{"formula": "amorphous InGaZnO4 (cooled at 270 K/ps)", "case": "O atom (bonded to 2 In and 1 Ga; to 2 In, 1 Ga and 1 Zn without the defect; 3.18 Å from the defect) at an O vacancy (charge +2; the missing O was bonded to 3 In and 1 Ga; nearest metals In at 2.0 Å, In at 2.2 Å, Ga at 2.8 Å, In at 2.8 Å and In at 3.5 Å)", "xc": "DFT-r2SCAN", "remark": "such values missed their lab check; a learned potential made the glass; the structure isn't a minimum in HSE06; includes a lasting rearrangement of the glass", "quadrupole coupling C_Q of ¹⁷O [MHz]": 5.51, "field-gradient asymmetry η": 0.23}